DFT results

With r2SCAN+rVV10//rev-vdW-DF2, we obtain for Zn(C2H5)2Cl adsorbed on the Ru(0001) surface (remark: the same calculation in rev-vdW-DF2 missed its lab check) a formation energy referenced to solid Zn and gas-phase CH4, HCl and H2 of 0.43 eV.
With DD-PBE0, we obtain for O_i in a-InGaZnO4 (at a site where it rests at charge 0 as a peroxide ion, with O bonded to Ga at 2.00 Å, Zn at 2.28 Å, and O bonded to Ga at 1.93 Å, Zn at 2.14 Å, In at 2.43 Å, Fermi level at the conduction band minimum, against ½O2) (remark: a learned potential made the glass; not checked against measurements, and a related check on crystals missed; one site in one model) a defect formation energy E^f[X^q] for q = 0 of 0.76 eV.